{"formula": "tetragonal MnTa4Si", "sg": "P4/mcc", "xc": "DFT (r2SCAN)", "elastic tensor component C11 [GPa]": 336, "elastic tensor component C12 [GPa]": 167, "elastic tensor component C13 [GPa]": 124, "elastic tensor component C33 [GPa]": 367, "elastic tensor component C44 [GPa]": 124, "elastic tensor component C66 [GPa]": 118}
{"formula": "monoclinic HgBi4SeS6", "sg": "C2/m", "xc": "r2SCAN+rVV10", "effective mass of electrons along the crystallographic b axis [m₀]": 0.12, "electron effective mass along a direction 3° from [100] [m₀]": 0.21, "conduction-band effective mass at 3° from the normal to the (001) plane [m₀]": 1.7}
{"formula": "orthorhombic Nb2B3", "sg": "Cmcm", "xc": "DFT (r2SCAN)", "4d-projected local density of states at the Fermi level per eV per niobium atom": 0.54, "2p-projected local density of states at the Fermi level per eV per boron atom": 0.072}
{"formula": "tetragonal Au4MnTi", "sg": "P4/mmm", "xc": "DFT (r2SCAN)", "formation energy [eV atom⁻¹]": -0.38}